CdIn2SnO6 (P-3m1) by PBEsol+D3(BJ) (remark: doubtful: it includes the strain energy of another functional's geometry) => formation energy -1.44 eV/atom
tetragonal titanium dioxide (P42/nmc), 16 GPa by PBEsol+U => electron effective mass 0.80 m_e [observed: TiO2 (anatase, I41/amd) at ambient pressure: electron mass = 1 m_e (approximate)]